First-principles data

## Sn2HfSiO8 (Immm, no. 71)
DFT-r2SCAN results
mean distance from Hf to its 6 nearest neighbours: 2.065 Å

## Hf5SSe9 (Cm, no. 8)
r2SCAN+D3(BJ) results
mean distance from Hf to its 6 nearest neighbours: 2.649 Å

## Ti3HfO8 (Immm, no. 71)
DFT-HSE06 results
mean distance from Hf to its 6 nearest neighbours: 2.063 Å

## Pt2Hf3Se10 (C2/m, no. 12)
HSE06+D3 results
mean distance from Hf to its 6 nearest neighbours: 2.654 Å

## HfMo3S4Te2Se2 (Cm)
DFT-r2SCAN results
mean distance from Hf to its 6 nearest neighbours: 2.623 Å
mean distance from Mo to its 6 nearest neighbours: 2.551 Å

## ZrHfS4 (C2/c, no. 15)
HSE06+D3 results
mean distance from Hf to its 6 nearest neighbours: 2.533 Å

## MoTi2HfC2N2 (C2, no. 5)
DFT-r2SCAN results
mean distance from Hf to its 6 nearest neighbours: 2.203 Å

## Ti11HfN16 (Pm, no. 6)
DFT-HSE06 results
mean distance from Hf to its 6 nearest neighbours: 2.175 Å
mean distance from Ti to its 6 nearest neighbours: 2.078 Å

## ZrHf3MgN5 (Cm, no. 8)
DFT-r2SCAN results
mean distance from Hf to its 6 nearest neighbours: 2.246 Å
mean distance from Zr to its 6 nearest neighbours: 2.274 Å

## TiHfZrTaSe8 (P2/m)
r2SCAN+D3(BJ) results
mean distance from Hf to its 6 nearest neighbours: 2.645 Å
mean distance from Zr to its 6 nearest neighbours: 2.662 Å